Simulation summary

At the DD-PBE0 on HSE06 geometries level, Ag_{Zn}-Sn_{Zn} in zincite (zinc monoxide) (charge +2, spin 1/2, about C1 symmetry, nucleus: Zn with 4 O at 1.96 to 1.98 Å, 3.47 Å from the atom with the most spin) (remark: the isotropic part lacks core polarization) shows a ⁶⁷Zn isotropic hyperfine interaction A_iso of -5.75 MHz and an axial hyperfine parameter b(⁶⁷Zn) (where A∥ = a + 2b) of -0.88 MHz.